compound, symmetry, system, method, remark, result
NbAs, I4_1md, "freestanding 1.18-nm-thick (001)-oriented thin film, 8-atomic-layer asymmetric slab, ordered Cl adsorption on the Nb-terminated top side at 8.3 × 10¹⁴ atoms/cm², 300 K, conduction along the high-conductance in-plane <100> axis", PBEsol on rescaled r2SCAN geometries, not checked against measurements, ballistic electrical conductance per unit width with a rigid -0.2 eV shift of the Fermi level 8.55 G₀/nm; ballistic electrical conductance per unit width with a rigid -0.1 eV shift of the Fermi level 8.54 G₀/nm; ballistic electrical conductance per unit width with a rigid +0.1 eV shift of the Fermi level 5.86 G₀/nm; ballistic electrical conductance per unit width with a rigid +0.2 eV shift of the Fermi level 3.68 G₀/nm
adsorbate-free buckled-dimer Si(100)-p(2×2) surface, -, "one impact of a neutral 12 eV He atom, incident along the normal, aimed at a point 0.1 Å from the middle of the widest gap between the top atoms, on a line that passes 2.00 Å from Si 1.4 Å below the top and 0.10 Å from Si 2.7 Å below the top, slab at 0 K, at the moment of the greatest force on the projectile", DFT (r2SCAN), "not checked against measurements; one trajectory, not a mean", "relative potential energy (reference: substrate at rest, projectile far from the surface) 10.67 eV"
(0001) hcp Ru/(110) bcc Mo heterojunction, -, "stacking from bottom to top, 12:11 coincidence cell, strain ≤ 2%, close-packed rows rotated by 14° from one crystal to the next", PBEsol + Landauer transport, the same calculation in r2SCAN missed its lab check; an idealized interface, "resistance-area product 0.840 fΩ m²; mean electron reflection probability for incidence from the lower Ru 61.3 %; average electron reflection coefficient, incident from the top Mo 46.9 %; Landauer–Büttiker conductance per unit area 0.6435 ×10¹⁵ S/m²"
wurtzite Zn0.67Mg0.33O:La with 12.5% cation-site substitution and 6.25% of cation sites vacant for charge compensation, -, "no applied stress, one SQS realization with cell contents Zn23Mg16La6O48", r2SCAN+rVV10, -, "mean Z*_⊥(O), perpendicular to c -2.09 e; mean Z*_zz of O (z ∥ c) -2.14 e"
baddeleyite-type HfO2, -, "hydrogen-nitrogen pair (H_i–N_i), total magnetic moment 0 μB for q = +2 and 1 μB for q = +1, metastable configuration at q = +1", HISS, one charge is never the lowest (negative U), ΔQ (+2/+1) 2.67 amu^½ Å; peak atomic displacement for the +2/+1 charge-state pair 0.18 Å
"O-deficient, Sr-doped monoclinic Hf0.5Zr0.5O2 (P21/c), 3.12% of cation sites holding Sr and 1.56% of O sites empty for charge neutrality", -, "ε_xx = ε_yy = +2% referred to the polar phase's (001) plane, this phase's own lowest-energy orientation, one SQS realization, Zr16Hf15SrO63", DFT (r2SCAN), not checked against measurements, shortest axis of the pseudocubic unit cell 5.158 Å; intermediate pseudocubic lattice parameter 5.163 Å; longest pseudocubic lattice constant 5.383 Å
H2* dissociation to 2 H* on CO/Mo(110) at a coverage of 7.1 CO/nm², -, 1.12 nm² surface supercell, harmonic transition-state theory on RPBE//rev-vdW-DF2, -, "200 °C forward rate constant, log10(k/s⁻¹) 12.6; 300 °C forward rate constant, log10(k/s⁻¹) 12.7; 400 °C forward rate constant, log10(k/s⁻¹) 12.7; log10 of the reverse rate constant in s⁻¹ at 300 °C, per site at unit coverages 6.2; log10 of the reactive uptake coefficient at 300 °C, excluding site blocking by the layer -1.8"
anatase TiO2 with 2 Al for Ti and 1 O vacancy in 8 formula units, -, "lowest arrangement found, (001) film at +2% biaxial strain, space group P-1, the ideal anatase cell's axes a ≤ b", PBEsol on r2SCAN+rVV10 geometries, this method missed its lab check, ε_∞ along a 5.40; bb component of the electronic dielectric tensor 5.38; ε^∞_cc 5.44
Ge dangling-bond centre with two Ge and one Si neighbours near the interface of SiO2 and relaxed Si0.25Ge0.75(001), -, "0.5 Å into the Si0.25Ge0.75 from interface 2, total charge 0, reaction: Ge• + H2 → Ge-H + H", r2SCAN+rVV10, "one path at one site in one model; the released atom ends up bonded, not free; more than one step, with one saddle converged; the same calculation in HSE06 missed its lab check", energy of the transition state with respect to the neutral dangling bond plus free H2 1.33 eV
"otherwise clean Ge(001)-2×1, strained by −1.5% in its plane", -, "reaction Cl* + H* → HCl(g) (recombinative desorption) at the two atoms of one dimer (Ge-Cl and Ge-H), 2.48 nm² cell", r2SCAN+rVV10, -, ZPE correction to E_a -0.07 eV; ZPE(separated products) − ZPE(initial state) -0.06 eV
gas-phase reaction Te(vinyl)Cl → TeCl + vinyl, -, -, ωB97M-V//PBE0-D3(BJ), not checked against measurements; spin-orbit coupling is treated only roughly, "bond strength as the dissociation enthalpy at T = 298 K 251.3 kJ mol⁻¹; reaction Gibbs energy, Δ_rG, at T = 298 K and p = 1 bar 204 kJ mol⁻¹; reaction Gibbs energy, Δ_rG, at T = 500 K and p = 1 bar 172 kJ mol⁻¹; reaction Gibbs energy, Δ_rG, at T = 700 K and p = 1 bar 140 kJ mol⁻¹"
zinc blende Al0.75Sc0.25N with Gd on 12.5% of the cation sites, -, "stress-free, one quasi-random Al30Sc12Gd6N48 cell", HSE06 on r2SCAN+rVV10 geometries, not checked against measurements, relative energy with respect to the wurtzite phase 118.0 meV per formula unit
alpha-quartz SiO2, P3_221, "fluorine-vacancy pair (F_O–V_O), charge 0, spin 1/2, about C1 symmetry, nucleus: O with 2 Si at 1.62 to 1.65 Å, 1.65 Å from the atom with the most spin, the lower in isotropic coupling's size of 2 such", r2SCAN on HSE06 geometries, in a test radical the isotropic part was over 25% off the all-electron value, ¹⁷O Fermi contact term -15.2 MHz; electron–nuclear dipolar coupling constant T for ¹⁷O (A∥ = A_iso + 2T) -11.0 MHz
an isolated pair of neutral Ar and W atoms, -, "lowest electronic state found, relative to the separate atoms", scalar-relativistic r2SCAN, "not checked against measurements; lacks spin-orbit coupling, which matters here", E_int at R = 2.8 Å 0.196 eV; E_int at R = 3 Å 0.093 eV; E_int at R = 3.25 Å 0.027 eV
dissociation of gaseous PCl2(SH)⁻ into PCl2⁻ and SH, -, -, ωB97M-V//ωB97X-D3(BJ), not checked against measurements, E_diss at 0 K 2.39 eV
amorphous In-Zn oxide (In:Zn = 1:1), -, "O atom (bonded to 1 In and 3 Zn; 3.13 Å from the defect) at an O vacancy (charge 0; the missing O was bonded to 1 In and 3 Zn; nearest metals In at 1.7 Å, Zn at 1.7 Å, Zn at 1.7 Å, Zn at 2.6 Å and Zn at 3.3 Å)", DFT (r2SCAN), such values missed their lab check; a learned potential made the glass, oxygen-17 quadrupolar coupling C_Q -1.43 MHz; EFG tensor asymmetry 0.47